Calculated properties

| formula | space group | system | method | work function [eV] |
|---|---|---|---|---|
| Sc2TcNi | Fm-3m | (210) face, without spin polarization | r²SCAN+rVV10 | 3.4 |
| Ta5Nb2 | P6/mmm | (10-13) face | DFT-r2SCAN | 3.8 |
| NbWTc2 | Fm-3m | (221) surface | DFT-r2SCAN | 4.1 |
| epsilon-Cu3Sn | Pmmn | (001) surface | DFT-r2SCAN | 4.6 |
| Nd3MoCr2B12 | C2/m | (22-3) face | DFT-r2SCAN | 3.7 |
| Cu6ZnAl | Fm-3m | (110) face | DFT-r2SCAN | 4.5 |
| perovskite SrRhO3 | Pnma | (100) face | DFT-r2SCAN | 5.2 |
| Na4Pd2O | C2/c | (061) surface | DFT-PBEsol | 2.3 |
| SrRh2Bi2 | P4/nmm | (100) surface | DFT-r2SCAN | 3.7 |
| CaHf3S6 | C2/m | (10-1) surface | r²SCAN+rVV10 | 3.9 |
| ScTi4N5 | Immm | (010) face | DFT-r2SCAN | 2.6 |
| NbO2 | P21/c | (30-2) surface | r²SCAN+rVV10 | 4.0 |
| Ni2FeO4 | Fd-3m | (310) surface | DFT-r2SCAN | 5.7 |
| WRuOs | Ama2 | (100) face | DFT-r2SCAN | 4.8 |
| Rh2Sb | Fm-3m | (210) face | DFT-r2SCAN | 4.7 |
| L12 CoNi3 | Pm-3m | (221) face | DFT-r2SCAN | 4.6 |